Simulation summary

Ca2 Ir1 Sr1 in No. 63, (001) surface, 13.8 Å thick film by r2SCAN -> surface energy 0.48 J/m²
ordered Cd₀.₆Zn₀.₄S₀.₄Te₀.₆ in No. 160, (11-20) surface, 6.4 Å thick film by PBEsol -> surface energy 0.25 J/m²
Al1 Cu1 Mo2 Ru4 in No. 166, (11-20) surface, 6.4 Å thick film by r2SCAN -> surface energy 2.71 J/m²
CoCuIn3 in P3m1, (11-20) surface, 4.4 Å film by SevenNet-0 (machine-learned potential) -> surface energy 0.67 J/m²
B1 Ca2 Rh6 in No. 225, (111) surface, 4.7 Å thick film by r2SCAN -> surface energy 1.56 J/m²
Bi1 La2 Te1 in No. 166, (11-20) surface, 9.2 Å thick film by HSE06 (remark: doubtful: it includes the strain energy of another functional's geometry) -> surface energy 0.83 J/m²
W2GeSi3 in P21/m, (001) surface, 7.9 Å film by HSE03+SOC (remark: doubtful: it includes the strain energy of another functional's geometry) -> surface energy 2.46 J/m²
In1 N3 Sc2 in No. 129, (001) surface, 13.6 Å thick film by PBEsol -> surface energy 0.90 J/m²
Ge2 Sc2 Se5 in No. 8, (010) surface, 5.5 Å thick film by HISS (remark: doubtful: it includes the strain energy of another functional's geometry) -> surface energy 0.17 J/m²
ZrGeO4 in I41/amd, (110) surface, 4.7 Å film by AM05 (remark: doubtful: it includes the strain energy of another functional's geometry) -> surface energy 1.06 J/m²
Hf4NiSn in P4/mcc, (101) surface, 8.4 Å film by r2SCAN -> surface energy 1.70 J/m²
CaMg5Y4 in P4/mmm, (101) surface, 11.1 Å film by SOGGA (remark: doubtful: it includes the strain energy of another functional's geometry) -> surface energy 1.07 J/m²
Ag1 Al1 Se2 in No. 166, (11-20) surface, 7.4 Å thick film by LDA (remark: doubtful: it includes the strain energy of another functional's geometry) -> surface energy 0.43 J/m²
Ni2 Pd1 Sn4 in No. 12, (001) surface, 5.1 Å thick film by r2SCAN -> surface energy 0.97 J/m²
ordered Cd₀.₈Hg₀.₂Te in No. 119, (100) surface, 6.9 Å thick film by r2SCAN -> surface energy 0.27 J/m²
Cu2 Si2 Yb1 in No. 139, (100) surface, 5.9 Å thick film by PBEsol -> surface energy 1.71 J/m²
ordered Mg₀.₄Zn₀.₆S₀.₂Se₀.₈ in No. 160, (11-20) surface, 4.0 Å thick film by r2SCAN -> surface energy 0.37 J/m²
Cr1 Ru4 Ti3 in No. 123, (110) surface, 10.7 Å thick film by r2SCAN -> surface energy 2.64 J/m²
Fe2 Ni3 Pt2 in No. 12, (100) surface, 4.1 Å thick film by EAM (force field) -> surface energy 2.53 J/m²
ordered Zr₂CTe₀.₅Se₀.₅ in No. 187, (11-20) surface, 8.7 Å thick film by HSE06 (remark: doubtful: it includes the strain energy of another functional's geometry) -> surface energy 1.90 J/m²
Cu1 O4 Y2 in No. 64, (110) surface, 9.8 Å thick film by SevenNet-l3i5 (machine-learned potential) -> surface energy 1.36 J/m²
W5Mo in P4/mmm, (110) surface, 4.5 Å film by PET-OMAD-S (machine-learned potential) -> surface energy 3.27 J/m²
Ag2 Al1 Se4 Sr1 in No. 23, (001) surface, 7.8 Å thick film by PET-OMAD-S (machine-learned potential) -> surface energy 0.34 J/m²
La1 Mg1 Si2 in No. 141, (110) surface, 7.6 Å thick film by r2SCAN -> surface energy 1.07 J/m²
InSnBi in P3m1, (11-20) surface, 3.4 Å film by r2SCAN -> surface energy 0.33 J/m²
SrPdNiAl5 in Imm2, (010) surface, 10.8 Å film by r2SCAN+rVV10 -> surface energy 1.56 J/m²
Nb2 S1 in No. 129, (100) surface, 8.3 Å thick film by PBEsol -> surface energy 2.11 J/m²
Mg3Zr4 in P63/m, (0001) surface, 9.9 Å film by HSE03 (remark: doubtful: it includes the strain energy of another functional's geometry) -> surface energy 1.30 J/m²
Au2 Ni1 Sn4 in No. 12, (001) surface, 17.3 Å thick film by r2SCAN -> surface energy 0.93 J/m²
Mo1 Pt5 in No. 65, (010) surface, 5.9 Å thick film by EAM (force field) -> surface energy 2.09 J/m²
Ca3 Ge2 In3 Ir1 in No. 189, (10-10) surface, 6.3 Å thick film by optB88-vdW (remark: doubtful: it includes the strain energy of another functional's geometry) -> surface energy 1.03 J/m²
Ag1 Mg4 Pd1 Pt2 in No. 166, (11-20) surface, 4.5 Å thick film by PBEsol -> surface energy 1.18 J/m²